DFT results

Crystal  Space group  System  Functional  Surface energy per unit area [J m⁻²]
Ag2Ru  Fm-3m, No. 225  (111) facet, 10.8 Å thick film  PET-OMat-S (machine-learned potential)  0.77